MgTi3Ru4 [R-3m] was studied in r2SCAN meta-GGA, where its ρ equals 8.240 g/cm3, its average distance from each atom to its closest neighbor equals 2.612 Å, its unit cell dimension a equals 4.349 Å, its length of lattice vector c equals 21.12 Å and its mean bond length between the Ru site and its 14 nearest neighbours equals 2.833 Å.
orthorhombic Y-Cu-Al-In compound Y3Cu3AlIn2 [Amm2, orthorhombic] (Amm2 order with 33% unlike pairs) was studied in r2SCAN meta-GGA, where its ρ equals 6.482 g/cm3, its average distance from each atom to its closest neighbor equals 2.764 Å, its unit cell dimension a equals 7.847 Å, its cell parameter along the b axis equals 12.66 Å and its length of lattice vector c equals 7.364 Å.
Within r2SCAN meta-GGA, tetragonal Al2AsP [P-4m2, tetragonal] is found to have a ρ of 3.067 g/cm3, an average distance from each atom to its closest neighbor of 2.400 Å, a unit cell dimension a of 3.941 Å, a length of lattice vector c of 5.572 Å and a mean bond length between the Al site and its 4 nearest neighbours of 2.413 Å.
Within r2SCAN meta-GGA, tetragonal V-Mn-Pd compound V2MnPd9 [P4/mmm, tetragonal] is found to have a ρ of 10.54 g/cm3, an average distance from each atom to its closest neighbor of 2.701 Å, a unit cell dimension a of 3.868 Å, a length of lattice vector c of 11.73 Å and a mean bond length between the V site and its 12 nearest neighbours of 2.732 Å.
Within DFT (PBEsol), zincblende FeN [F-43m, cubic] is found to have a ρ of 6.320 g/cm3, an average distance from each atom to its closest neighbor of 1.813 Å, a unit cell dimension a of 4.187 Å and a mean bond length between the Fe site and its 4 nearest neighbours of 1.813 Å. Experiment gives it a = 4.307 Å (zincblende).
Within HSE06+D3, monoclinic Bi2S3Sb2Te3 [Pm, monoclinic] is found to have a ρ of 6.316 g/cm3, an average distance from each atom to its closest neighbor of 2.749 Å, a unit cell dimension a of 7.099 Å, a cell parameter along the b axis of 4.109 Å, a length of lattice vector c of 10.39 Å and a conventional-cell β of 98.55 degrees.
RhNi3Cu3Al [R3m] was studied in r2SCAN meta-GGA, where its ρ equals 8.860 g/cm3, its average distance from each atom to its closest neighbor equals 2.434 Å, its unit cell dimension a equals 4.041 Å, its length of lattice vector c equals 19.74 Å and its mean bond length between the Rh site and its 14 nearest neighbours equals 2.640 Å.
monoclinic HfRu3N4 (hafnium ruthenium nitride) [C2/m, monoclinic] was studied in r2SCAN meta-GGA, where its ρ equals 10.82 g/cm3, its average distance from each atom to its closest neighbor equals 2.126 Å, its unit cell dimension a equals 11.78 Å, its cell parameter along the b axis equals 3.105 Å, its length of lattice vector c equals 4.953 Å and its conventional-cell β equals 114.4 degrees.
Within DFT (PBEsol), V6Pb2O [P-3m1] is found to have a ρ of 9.521 g/cm3, an average distance from each atom to its closest neighbor of 2.171 Å, a unit cell dimension a of 5.772 Å, a length of lattice vector c of 4.449 Å and an average distance from the V site to its first coordination shell of 1.983 Å.
Within r2SCAN meta-GGA, CuHg2GaS4 [Ama2] is found to have a ρ of 6.249 g/cm3, an average distance from each atom to its closest neighbor of 2.356 Å, a unit cell dimension a of 7.939 Å, a cell parameter along the b axis of 8.058 Å and a length of lattice vector c of 11.01 Å.
Within r2SCAN+D3(BJ), triclinic C8H6N2O2Se4 [P-1, triclinic] is found to have a ρ of 2.763 g/cm3, an average distance from each atom to its closest neighbor of 1.320 Å, a unit cell dimension a of 4.689 Å, a cell parameter along the b axis of 6.009 Å, a length of lattice vector c of 10.58 Å and an average distance from the Se site to its first coordination shell of 1.853 Å.
orthorhombic Ta-Cr compound Ta11Cr [Cmmm, orthorhombic] was studied in r2SCAN meta-GGA, where its ρ equals 16.09 g/cm3, its average distance from each atom to its closest neighbor equals 2.788 Å, its unit cell dimension a equals 4.634 Å, its cell parameter along the b axis equals 13.87 Å, its length of lattice vector c equals 6.559 Å and its mean bond length between the Cr site and its 8 nearest neighbours equals 2.769 Å.
orthorhombic Cu-Zn-Al compound Cu3ZnAl2 [Immm, orthorhombic] was studied in r2SCAN meta-GGA, where its ρ equals 6.751 g/cm3, its average distance from each atom to its closest neighbor equals 2.539 Å, its unit cell dimension a equals 4.130 Å, its cell parameter along the b axis equals 5.962 Å and its length of lattice vector c equals 12.39 Å.
Within r2SCAN meta-GGA, cubic K2TaCl6 (potassium tantalum chloride) [Fm-3m, cubic] (+1% biaxial strain in the (110) plane) is found to have a ρ of 3.216 g/cm3, an average distance from each atom to its closest neighbor of 2.640 Å, a minimum distance from K to its nearest neighbors of 3.468 Å, a longest K–X distance (X = first-shell neighbor) of 3.525 Å and a (110) out-of-plane strain of -0.657 %. Measurements on unstrained K2TaCl6 (phase not stated) find a density of 3.017 g/cm³.
Within r2SCAN meta-GGA, trigonal Sn-Au-In-Bi compound SnAu2InBi [P3m1, trigonal] is found to have a ρ of 9.859 g/cm3, an average distance from each atom to its closest neighbor of 2.767 Å, a unit cell dimension a of 4.613 Å, a length of lattice vector c of 15.29 Å and an average distance from the Sn site to its first coordination shell of 3.303 Å.
trigonal MoPt3Se5Te3 [P3m1, trigonal] was studied in r2SCAN+rVV10, where its ρ equals 8.728 g/cm3, its average distance from each atom to its closest neighbor equals 2.593 Å, its unit cell dimension a equals 3.741 Å, its length of lattice vector c equals 22.90 Å and its mean bond length between the Mo site and its 6 nearest neighbours equals 2.762 Å.
Mn2Pd4SiGe [Amm2] (spins alternating (110) planes) was studied in DFT (PBEsol), where its ρ equals 9.179 g/cm3 and its average distance from each atom to its closest neighbor equals 2.497 Å.
trigonal Zr3NbMg2C2 (zirconium niobium magnesium carbide) [P-3m1, trigonal] (P3m1 order with 0% unlike pairs) was studied in r2SCAN meta-GGA, where its ρ equals 4.944 g/cm3, its average distance from each atom to its closest neighbor equals 2.507 Å, its unit cell dimension a equals 3.304 Å and its length of lattice vector c equals 31.20 Å.
Nb2MoNi [P4/mmm] was studied in r2SCAN meta-GGA, where its ρ equals 9.102 g/cm3, its average distance from each atom to its closest neighbor equals 2.716 Å, its unit cell dimension a equals 3.219 Å, its length of lattice vector c equals 5.992 Å and its mean bond length between the Ni site and its 14 nearest neighbours equals 2.895 Å.
monoclinic S3Se3Sn2Zn4 [Cm, monoclinic] was studied in DFT (PBEsol), where its ρ equals 4.324 g/cm3, its average distance from each atom to its closest neighbor equals 2.386 Å, its unit cell dimension a equals 24.63 Å, its cell parameter along the b axis equals 3.843 Å, its length of lattice vector c equals 6.757 Å and its conventional-cell β equals 92.73 degrees.
tetragonal CIn2NY6 [P4/mmm, tetragonal] was studied in r2SCAN meta-GGA, where its ρ equals 5.693 g/cm3, its average distance from each atom to its closest neighbor equals 2.626 Å, its unit cell dimension a equals 4.864 Å, its length of lattice vector c equals 9.729 Å and its mean bond length between the In site and its 12 nearest neighbours equals 3.440 Å.
Within r2SCAN meta-GGA, tetragonal K3Ca2F7 (potassium calcium fluoride) [I4/mmm, tetragonal] is found to have a ρ of 2.547 g/cm3, an average distance from each atom to its closest neighbor of 2.335 Å, a unit cell dimension a of 4.411 Å, a length of lattice vector c of 22.15 Å and a mean bond length between the Ca site and its 6 nearest neighbours of 2.211 Å.
Within DFT (PBEsol), monoclinic SnO2 (tin oxide) [P21, monoclinic] is found to have a ρ of 3.850 g/cm3, an average distance from each atom to its closest neighbor of 1.944 Å, a unit cell dimension a of 5.399 Å, a cell parameter along the b axis of 9.513 Å, a length of lattice vector c of 5.732 Å and a conventional-cell β of 118.0 degrees. When SnO2 (P42/mnm) is measured, the density is 6.95 g/cm³ (298 K).
Mg2WMo [P4mm] was studied in r2SCAN meta-GGA, where its ρ equals 7.465 g/cm3, its average distance from each atom to its closest neighbor equals 2.780 Å, its unit cell dimension a equals 3.271 Å, its length of lattice vector c equals 6.827 Å and its mean bond length between the Mg site and its 13 nearest neighbours equals 3.081 Å.
Within DFT (PBEsol), tetragonal Y-Mn-Ga compound YMn2Ga2 [I4/mmm, tetragonal] (remark: not the ground state) is found to have a ρ of 6.754 g/cm3, an average distance from each atom to its closest neighbor of 2.563 Å, a unit cell dimension a of 3.887 Å, a length of lattice vector c of 11.01 Å and a mean bond length between the Ga site and its 5 nearest neighbours of 2.464 Å.
hexagonal Ru-Pt compound Ru9Pt [P-6m2, hexagonal] was studied in r2SCAN meta-GGA, where its ρ equals 13.35 g/cm3, its average distance from each atom to its closest neighbor equals 2.631 Å, its unit cell dimension a equals 2.715 Å, its length of lattice vector c equals 21.52 Å and its mean bond length between the Pt site and its 12 nearest neighbours equals 2.746 Å.
Within r2SCAN meta-GGA, cubic CsTlRuF6 (cesium thallium ruthenium fluoride) [F-43m, cubic] is found to have a ρ of 5.407 g/cm3, an average distance from each atom to its closest neighbor of 2.196 Å, a unit cell dimension a of 8.788 Å and a mean bond length between the Cs site and its 12 nearest neighbours of 3.118 Å.
orthorhombic Ti-W compound Ti7W5 [Cmmm, orthorhombic] was studied in r2SCAN meta-GGA, where its ρ equals 10.56 g/cm3, its average distance from each atom to its closest neighbor equals 2.720 Å, its unit cell dimension a equals 6.439 Å, its cell parameter along the b axis equals 19.14 Å, its length of lattice vector c equals 3.202 Å and its average distance from the Ti site to its first coordination shell equals 2.962 Å.
orthorhombic Nb-Mo-Pd compound Nb6MoPd [Pmmm, orthorhombic] was studied in r2SCAN meta-GGA, where its ρ equals 9.115 g/cm3 and its average distance from each atom to its closest neighbor equals 2.808 Å.
Hf5In2N3 [R-3m] was studied in r2SCAN meta-GGA, where its ρ equals 12.34 g/cm3, its average distance from each atom to its closest neighbor equals 2.417 Å, its unit cell dimension a equals 3.213 Å, its length of lattice vector c equals 52.58 Å and its mean bond length between the In site and its 12 nearest neighbours equals 3.144 Å.
triclinic C6H8Al2O4 [P-1, triclinic] was studied in rVV10, where its ρ equals 1.675 g/cm3, its average distance from each atom to its closest neighbor equals 1.156 Å, its unit cell dimension a equals 4.991 Å, its cell parameter along the b axis equals 5.058 Å, its length of lattice vector c equals 8.246 Å and its mean bond length between the Al site and its 3 nearest neighbours equals 1.824 Å.
trigonal Hf4NbSe5Te5 [P3m1, trigonal] was studied in r2SCAN+rVV10, where its ρ equals 7.457 g/cm3, its average distance from each atom to its closest neighbor equals 2.724 Å, its unit cell dimension a equals 3.807 Å, its length of lattice vector c equals 32.64 Å and its mean bond length between the Nb site and its 6 nearest neighbours equals 2.744 Å.